DFT results

With LDA, we obtain for Ti₂SSe₂Te in P3m1 a D(E) averaged from about 0.2 eV below to about 0.2 eV above EF of 0.400 states/eV per atom. Calculations on InRuZr₂ in P4/mmm with PBEsol yield a mean atomic volume of 19.4 A^3/atom. Calculations on ZrCd₂O₄ in Imma (cell parameters taken from Mg₂ZrO₄) with r2SCAN yield an average nearest-neighbor distance of 2.041 Å and a d_avg (Cd site to first-shell neighbours) of 2.114 Å. With HISS, we obtain for Cu4Si in I4/m a D(E) averaged from about 0.2 eV below to about 0.2 eV above EF of 0.162 states/eV per atom.